Calculated properties

| formula | symmetry | method | result |
|---|---|---|---|
| Li12HgCd5S12 | C2 | DFT-HSE06 | calculated minimum direct band gap 2.62 eV; calculated band gap with SOC 2.61 eV |
| HgTi11Ge11WO48 | Amm2 | DFT-r2SCAN | heat of formation -2.42 eV per atom |